Calculated properties

formula, case, theory, remark, result
a-HfO2 (6.7 OH/nm²), "HfCl4 adsorbed on a full inhibitor layer of pinacolborane (bound by HBpin + H* → BC6H12O2* + H2; 3.3 per nm²), less one molecule per cell,, 1.19 nm² of surface per supercell", transition-state theory on HSE06-D3(BJ)//r2SCAN+rVV10, not checked against measurements; it binds more strongly between the inhibitors; one patch of a glass that a learned potential made; with estimated vibrations, "Arrhenius parameter E_a of molecular desorption at 250 °C 0.64 eV; log10[k_des,mol (s⁻¹)] at 150 °C 8.8; log10[k_des,mol (s⁻¹)] at 250 °C 10.3; log10[k_des,mol (s⁻¹)] at 350 °C 11.3"
"β-Si3N4(0001) with 6.0 OH and 6.0 NH per nm², carrying the product of O-H* + Ru(EtCp)(dmpd) → O-Ru(EtCp)* + Hdmpd", "reaction Ru(EtCp)* + H2 → RuH* + EtCpH, 1.50 nm² of surface per supercell", r2SCAN+rVV10, not checked against measurements; a lower path may exist; the reference surface relaxed to a lower form; the slab has a lower form, E_TS relative to the separated reactants 0.90 eV
clean ruthenium (0001) surface, "reaction NiCp2 → C10H9Ni* + H* (by C-H scission; NiCp2 = bis(cyclopentadienyl)nickel) at a full inhibitor layer of aniline (bound by aniline → C6H6N* + ½ H2; 1.9 per nm²), less one molecule per cell,, 1.57 nm² of surface per supercell", rev-vdW-DF2//r2SCAN+rVV10, not checked against measurements; a higher saddle may lie on the way, "E_TS relative to the separated reactants -2.89 eV; reaction barrier from the adsorbed state 0.33 eV; ΔE_TS = E_TS(with inhibitor) − E_TS(without inhibitor), best site on each surface 0.75 eV"
bare W(110), "reaction Si2Cl6 → Si(SiCl3)Cl2* + Cl* at a full inhibitor layer of butanethiol (bound by BuSH → C4H9S* + ½ H2; 6.1 per nm²), less one molecule per cell,, 1.48 nm² cell, gas at 10 Pa", transition-state theory on rev-vdW-DF2//r2SCAN+rVV10, "not checked against measurements; from a constrained structure, not a true saddle; other bonds change too; the product can fall back, so it assumes a further step that takes 1 s; the reference layer relaxed to a lower form; the top may be a constrained point on the way into the layer; with estimated vibrations", "log10(r_net / s⁻¹) per site at 250 °C, competing reactions neglected -12.8; log10(r_net / s⁻¹) per site at 400 °C, competing reactions neglected -13.1; log10(r_net / s⁻¹) per site at 550 °C, competing reactions neglected -13.3"
a-Al2O3 (7.2 OH/nm²), "reaction O-H* + MoO2(acac)2 → O-MoO2(acac)* + Hacac (MoO2(acac)2 = bis(acetylacetonato)dioxomolybdenum) at a full inhibitor layer of (dimethylamino)trimethylsilane (bound by SiMe3(NMe2) + H* → SiC3H9* + C2H7N; 2.7 per nm²), less one molecule per cell,, surface cell area 1.11 nm², p = 10 Pa", transition-state theory on HSE06-D3(BJ)//r2SCAN+rVV10, not checked against measurements; crowded by its periodic images; one patch of a glass that a learned potential made; the slab has a lower form; with estimated vibrations, "Arrhenius activation energy of the surface reaction starting from the adsorbed state at 250 °C 1.02 eV; common logarithm of the forward reaction rate coefficient (per second, from the adsorbed state) at 250 °C 3.3"
clean TiN (100) facet, "reaction RuO4 → RuO3* + O* at a full inhibitor layer of diethyl sulfide (bound by Et2S → C2H5S* + C2H5*; 2.2 per nm²), 1.78 nm² of surface per supercell", r2SCAN+rVV10, not checked against measurements; an unconfirmed saddle; other bonds change too, "E_TS relative to the separated reactants -5.41 eV; ΔE_TS = E_TS(with inhibitor) − E_TS(without inhibitor), best site on each surface 1.58 eV"
clean copper (100) surface, "reaction [C4H9S]* + MoCl5 → Cl* + [C4H9S]MoCl4 at a full inhibitor layer of butanethiol (bound by BuSH → C4H9S* + ½ H2; 5.9 per nm²), less one molecule per cell,, surface cell area 1.01 nm², p = 10 Pa", transition-state theory on rev-vdW-DF2//r2SCAN+rVV10, "not checked against measurements; from a constrained structure, not a true saddle; the adsorbed precursor is ionized, so this holds only at about one per cell; the reference layer relaxed to a lower form; the top may be a constrained point on the way into the layer; with estimated vibrations", "log10(r_net / s⁻¹) per site at 250 °C, competing reactions neglected 4.1; log10(r_net / s⁻¹) per site at 400 °C, competing reactions neglected 4.1; log10(r_net / s⁻¹) per site at 550 °C, competing reactions neglected 3.8"
a-SiO2 (4.1 OH/nm²), "reaction O-H* + AlH3(NMe3) → O-AlH2(NMe3)* + H2 (AlH3(NMe3) = trihydrido(trimethylamine)aluminium) at a full inhibitor layer of (dimethylamino)trimethylsilane (bound by SiMe3(NMe2) + H* → SiC3H9* + C2H7N; 2.8 per nm²), less one molecule per cell,, 1.45 nm² of surface per supercell", optB88-vdW//r2SCAN+rVV10, not checked against measurements; one patch of a glass that a learned potential made; the slab has a lower form, "E_TS relative to the separated reactants 0.08 eV; reaction barrier from the adsorbed state 0.91 eV; ΔE_TS = E_TS(with inhibitor) − E_TS(without inhibitor), best site on each surface 0.98 eV; reaction energy from the separated reactants to the adsorbed products -1.71 eV; reaction energy from the separated reactants to the separated products -1.89 eV"
(0001) facet of hexagonal La2O3 bearing 10.0 hydroxyl (OH) groups per square nanometer, "reaction [C6H6N]* + HfCl4 → Cl* + [C6H6N]HfCl3 at a full inhibitor layer of aniline (bound by aniline + OH* → C6H6N* + H2O; 3.3 per nm²), less one molecule per cell,, 1.20 nm² of surface per supercell", rev-vdW-DF2//r2SCAN+rVV10, "not checked against measurements; from a constrained structure, not a true saddle; the constraint may raise the top; the products lie above the transition state; the slab has a lower form; the surface has many forms, and lower ones may exist", E_TS relative to the separated reactants -0.93 eV
"model native oxide of Mo: a-MoO3, 4.1 OH nm⁻²", "reaction O-H* + Ru(EtCp)2 → O-Ru(EtCp)* + EtCpH (Ru(EtCp)2 = bis(ethylcyclopentadienyl)ruthenium) at a full inhibitor layer of 3-hexyne (bound by hexyne + H* → C6H11*; 2.7 per nm²), 1.46 nm² of surface per supercell", rev-vdW-DF2//r2SCAN+rVV10, not checked against measurements; one patch of a glass that a learned potential made, reaction energy from the separated reactants to the separated products 1.82 eV
"Si0.5Ge0.5(100):OH,H with OH on Si and H on Ge in each dimer, alternating sides along the row", "reaction O-H* + Hf(NMe2)4 → O-Hf(NMe2)3* + HNMe2 (Hf(NMe2)4 = tetrakis(dimethylamido)hafnium) at a full inhibitor layer of (dimethylamino)trimethylsilane (bound by SiMe3(NMe2) + H* → SiC3H9* + C2H7N; 3.3 per nm²), less one molecule per cell,, 1.22 nm² of surface per supercell", ωB97M-V//r2SCAN+rVV10, "not checked against measurements; from a constrained structure, not a true saddle; one random arrangement of the alloy", E_TS relative to the separated reactants -0.78 eV; reaction barrier from the adsorbed state 0.19 eV
amorphous TiO2 with adsorbed O-MoO2(acac)* (OH density 4.1 per nm²) from the reaction of MoO2(acac)2 with O-H* that releases acetylacetone, "reaction MoO2(acac)* + H2 → (MoO2(acac)·H2)* (with its H-H bond parted), surface cell area 1.46 nm², p = 10 Pa", transition-state theory on HSE06-D3(BJ)//r2SCAN+rVV10, not checked against measurements; a structure isn't fully relaxed; one patch of a glass that a learned potential made; the precursor's own reaction is doubtful; with estimated vibrations, "log10(r_net / s⁻¹) per site at 150 °C, competing reactions neglected -20.4; log10(r_net / s⁻¹) per site at 250 °C, competing reactions neglected -15.9; log10(r_net / s⁻¹) per site at 350 °C, competing reactions neglected -12.8; log10(r_net / s⁻¹) per site at 450 °C, competing reactions neglected -10.6"
"amorphous WO3 with 4.1 OH per nm² (a model of tungsten's native oxide), carrying the product of O-H* + Ru(C6H6)(chd) → O-Ru(C6H6)(chd·H)*", "reaction Ru(C6H6)(chd·H)* + H2 → RuH(C6H6)* + chd·H2, surface cell area 1.46 nm², p = 10 Pa", transition-state theory on HSE06-D3(BJ)//r2SCAN+rVV10, not checked against measurements; a lower path may exist; one patch of a glass that a learned potential made; other bonds change too; with estimated vibrations, "log10(r_net / s⁻¹) per site at 150 °C, competing reactions neglected -0.9; log10(r_net / s⁻¹) per site at 250 °C, competing reactions neglected 0.1; log10(r_net / s⁻¹) per site at 350 °C, competing reactions neglected 0.8; log10(r_net / s⁻¹) per site at 450 °C, competing reactions neglected 1.4"
"O-precovered Mo(110) (θ = 0.5 ML, threefold hollows, 2×1 structure)", "reaction [C2H6N]* + Ru(EtCp)2 → EtCp* + [C2H6N]Ru(EtCp) (Ru(EtCp)2 = bis(ethylcyclopentadienyl)ruthenium) at a full inhibitor layer of (dimethylamino)trimethylsilane (bound by SiMe3(NMe2) → SiC3H9* + C2H6N*; 1.1 per nm²), 1.82 nm² of surface per supercell", r2SCAN+rVV10, "not checked against measurements; a structure isn't fully relaxed; from a constrained structure, not a true saddle; the products lie above the transition state", E_TS relative to the separated reactants 2.39 eV
clean platinum (111) surface, "HfCl4 adsorbed on a full inhibitor layer of aniline (bound by aniline → aniline*; 1.8 per nm²), 1.67 nm² of surface per supercell", transition-state theory on optB88-vdW//r2SCAN+rVV10, not checked against measurements; it binds more strongly between the inhibitors; rates may be too high at low temperature; with estimated vibrations, "log10[k_des,mol (s⁻¹)] at 150 °C 2.5; log10[k_des,mol (s⁻¹)] at 250 °C 5.3; log10[k_des,mol (s⁻¹)] at 350 °C 7.2"
"bare TaN(100) (cubic, distorted)", "pentakis(dimethylamido)tantalum adsorbed, surface cell area 1.54 nm², p = 10 Pa", transition-state theory on rev-vdW-DF2//r2SCAN+rVV10, not checked against measurements; its electronic state is in doubt; the adsorbed molecule has a nearly broken bond; the ideal slab's distortion is peculiar to this cell, "log10 of the equilibrium site occupancy (fraction of sites) by the intact molecule at 250 °C, neglecting reactions 0.0"
clean cobalt (0001) surface, "reaction C2H5O* → C2H4O + H* at a full inhibitor layer of ethanol (bound by EtOH → C2H5O* + ½ H2; 5.4 per nm²), 1.47 nm² of surface per supercell", transition-state theory on r2SCAN+rVV10, this method missed its lab check on layers' densities and losses, k_B T² d ln k_fwd/dT at 250 °C 0.83 eV; log10(A/s⁻¹) for the forward reaction at 250 °C 13.1; log10 k_fwd (k_fwd in s⁻¹) at 250 °C 5.1; log10(k_rev/s⁻¹) at 250 °C 11.7